| Formula | Space group | System | Theory | Remark | Result |
|---|---|---|---|---|---|
| In6GaN7 | #44 | neutral interstitial gallium, 28-atom supercell | DFT (r2SCAN) | - | maximum displacement of a host atom from its unrelaxed position 0.743 Å |
| ordered GaAs0.5Sb0.5 | #4 | neutral antimony vacancy, 32-atom supercell | DFT (PBEsol) | - | density of electronic states g(E) within roughly 0.4 eV on either side of the Fermi level 0.389 states/eV per atom |
| Si(010) slab | #12 | H-passivated thin film, t = 7.7 Å | DFT (r2SCAN) | - | surface energy referenced to the bulk and molecular H2 0.138 J/m^2 |
| Mg5MnS6 | C2/m | Bi substituting for Mn, 1 in 4 | hybrid DFT (HSE06) | doubtful | net spin magnetization integrated over the cell 14 μ_B |